Computed values

With HSE06 hybrid DFT, we obtain for NbBr3Cl (C2/m, No. 12) a computed band gap of 1.78 eV.
With HSE06 hybrid DFT, we obtain for K2MnI5 (I4mm, No. 107) a computed band gap of 0.17 eV.
Calculations on Cs3Sb2Br3Cl6 (P-3m1, No. 164) with HSE06 hybrid DFT yield a computed band gap of 2.66 eV.
With HSE06 hybrid DFT, we obtain for BaCu2V2O8 (P-1, No. 2) a computed band gap of 3.64 eV.
With r2SCAN meta-GGA, we obtain for Ti4AlSnC2 (P-6m2) a computed band gap of 0.00 eV.
Calculations on C34H30N2NiO12 (P-1, No. 2) with HSE06 hybrid DFT yield a computed band gap of 3.29 eV.
Calculations on Ba4As2P (I-42d, No. 122) with r2SCAN+rVV10 yield a computed band gap of 0.00 eV.
With HSE06 hybrid DFT, we obtain for Cs6CaS4 (P6_3mc, No. 186) a computed band gap of 2.95 eV.
With HSE06 hybrid DFT, we obtain for Ag8SeF6 (R-3, No. 148) a computed band gap of 0.84 eV.
Calculations on MgTaNbO6 (P21212) with HSE06 hybrid DFT yield a computed band gap of 5.34 eV.
With HSE06 hybrid DFT, we obtain for LaNi2GeSb (P4/nmm, No. 129) a computed band gap of 0.00 eV.
Calculations on Ce4Y2O11 (P-4m2) with HSE06 hybrid DFT yield a computed band gap of 3.50 eV.